hexagonal ScAgSn (P6̄2m) was studied in DFT-r2SCAN, where its E_form equals -0.49 eV per atom.

Within DFT-HSE06, triclinic Cu₂ZnSnTe₃Se (P1) is found to have an E_form of -0.39 eV per atom.